{"formula": "adsorbed titanium cluster of 6 atoms on clean distorted cubic TaN(100)", "case": "most stable cluster geometry obtained, surface reaction not included", "xc": "r²SCAN+rVV10", "remark": "this method missed its lab check; a larger cell may hold a lower, longer shape; rests on an intact structure that is metastable against reacting with the surface; the slab's magnetism may be an artefact; a soft, vacancy-free slab, unlike the real crystal", "energy per atom to break the cluster up completely into isolated adatoms on the surface [eV]": 1.14, "energy required to detach a single atom from the cluster onto the bare surface as an isolated adatom [eV]": 1.88, "energy per metal atom referenced to the bulk phase of the metal [eV]": 0.28, "cohesive energy per atom of the adsorbed cluster, including its bonding to the surface, vs. free atoms (positive = bound) [eV]": 4.59, "splitting energy into 4-atom + 2-atom adsorbed clusters [eV]": 1.88, "splitting energy into 3-atom + 3-atom adsorbed clusters [eV]": 2.88}
{"formula": "the aqueous cleavage of the Ge-O bond of GeH2(SiH3)-OH (a cluster model of SiGe) by H2O2 (keeping its O-O bond)", "case": "3 further explicit waters, etchant at 1 mol/L, associative path", "xc": "r²SCAN-D4/SMD//B3LYP-D4", "remark": "this method missed its lab check", "Gibbs energy change ΔG for forming the prereaction complex from the separated reactants at 25 °C [kJ mol⁻¹]": 13.8, "ΔG_TS1 vs. isolated reactants (Ge–O bond making plus 2 H transfers, T = 25 °C) [kJ mol⁻¹]": 69.1, "G_rel of the intermediate (adduct, 25 °C, separated reactants as reference) [kJ mol⁻¹]": 68.7, "ΔG‡ of TS2 (Ge–O scission with 2 H transfers, 25 °C) measured from the separated reactants [kJ mol⁻¹]": 70.9, "G(product complex) − G(separated reactants) at 25 °C [kJ mol⁻¹]": 14.6}
{"formula": "SiF3I adsorbed on Ru/Si-terminated CsCl-type RuSi(110)", "xc": "r²SCAN+rVV10//rev-vdW-DF2", "remark": "the same calculation in rev-vdW-DF2 missed its lab check on binding energies", "free energy of adsorption with harmonic vibrational contributions at 200 °C and 10 Pa [eV]": 0.62, "free energy of adsorption with harmonic vibrational contributions at 300 °C and 10 Pa [eV]": 0.86, "free energy of adsorption with harmonic vibrational contributions at 400 °C and 10 Pa [eV]": 1.10}
{"formula": "freestanding (011)-oriented HfO2 thin film 8 cation layers thick, cut from the ferroelectric orthorhombic Pca2_1 phase", "case": "c-axis polarization, 1 HCl added to each side of the slab, in-plane cell area 37 Å²", "xc": "LDA on r²SCAN+rVV10 geometries", "remark": "not checked against measurements; includes the effect of the field from its faces' net charge; it may have no barrier to the lower form; rough, as the bare film leaves this phase; only metastable", "ΔE_ads per HCl vs. the bare slab (exothermic if negative) [eV]": -1.682}
{"formula": "first transition state in the aqueous cleavage of the Si-O bond of Si(OSiH3)F2-OSiH3 (a cluster model of SiO2) by water (helped by ethylenediamine)", "case": "3 further explicit waters, etchant at 1 mol/L, associative path; at this point: Si-O forms", "xc": "ωB97M-V/SMD//B3LYP-D4", "Si(central)–O(leaving) Wiberg index": 0.76, "intrinsic atomic orbital (IAO) charge on the Si center [e]": 2.02, "IAO charge on the leaving O [e]": -1.01, "Si-O Wiberg bond order (forming bond)": 0.18}
{"formula": "amorphous InGaZnO4", "case": "O atom (neighbours Ga at 1.83 Å (which has 4 O), Zn at 1.98 Å (5 O), In at 2.04 Å (5 O)), defect-free, quenched sample 3", "xc": "LAK ΔSCF on r²SCAN geometries", "remark": "not checked against measurements; a learned potential made the glass", "oxygen 1s core-level binding energy minus its mean value in the film without defects [eV]": -0.02}
{"formula": "clean monoclinic ZrO2(-111) substrate after CH4 adsorption", "case": "molecular adsorbate, areal density 0.75 nm⁻²", "xc": "r²SCAN+rVV10", "net Bader charge of the adsorbate [e]": 0.00, "adsorption-induced change in vacuum level, ΔE_vac [eV]": -0.15}
{"formula": "polar o-ZrO2 with 12.5% of the cations replaced by Gd and 3.12% of the O sites left vacant as compensation", "case": "zero stress, single Zr28Gd4O62 SQS, single domain, axis 1 ∥ long axis, axis 3 ∥ P (fluorite reference)", "xc": "DFT (PBEsol)", "remark": "not checked against measurements; a more distorted form of the stress-free polar phase is lower", "stiffness matrix element C44 [GPa]": 65, "stiffness matrix element C55 [GPa]": 63, "stiffness matrix element C66 [GPa]": 93}
{"formula": "gaseous TaO2(OH)⁻", "case": "doublet, anion of: hydroxodioxotantalum", "xc": "ωB97X-D3(BJ)", "minimum Ta–O distance between central atom and ligand [Å]": 1.773, "longest centre–ligand distance r_max(Ta–O) [Å]": 1.986, "min ∠O-Ta-O [deg]": 114, "widest O–Ta–O angle [deg]": 115}
{"formula": "SiGe (F-43m) with Sb on 6.25% of the Ge sites (1.5×10²¹ cm⁻³)", "case": "ordered alloy, periodic array of neutral dopants, at the undoped r2SCAN lattice, no spin-orbit coupling", "xc": "r2SCAN meta-GGA", "remark": "the same calculation in HSE06 missed its lab check", "calculated ΔEg (undoped host, same electron density, jellium background) [eV]": -0.017}
{"formula": "MoSi2", "sg": "I4/mmm", "case": "Sc substituting for Mo at the (110) stacking fault, rigid-body shift (1/4)[1-11]", "xc": "PBEsol on r²SCAN geometries", "remark": "not checked against measurements", "E_seg at the site nearest the fault plane, negative for binding [eV]": -0.437}
{"formula": "Ar + Se system (two neutral atoms in free space)", "case": "state: lowest found, energy reference: free atoms", "xc": "scalar-relativistic CCSD(T)", "remark": "not checked against measurements", "interatomic potential energy U(r) at r = 1.5 Å [eV]": 14.22, "interatomic potential energy U(r) at r = 1.6 Å [eV]": 9.458, "interatomic potential energy U(r) at r = 1.8 Å [eV]": 4.391, "interatomic potential energy U(r) at r = 2 Å [eV]": 2.320, "interatomic potential energy U(r) at r = 2.2 Å [eV]": 1.523, "interatomic potential energy U(r) at r = 2.4 Å [eV]": 1.153}